DFT results

According to r2SCAN, CsHo(SeO4)2 [P-3, #147] has a closest Se–O contact distance of 1.62 Å, a closest Ho–O contact distance of 2.22 Å and a closest Cs–O contact distance of 3.27 Å.